First-principles data

BeHf3 (space group No. 194)
functional: DFT-r2SCAN
remark: doubtful: it includes the strain energy of another functional's geometry
mixing energy relative to Be and Hf in the P63/mmc structure: 139.8 meV/atom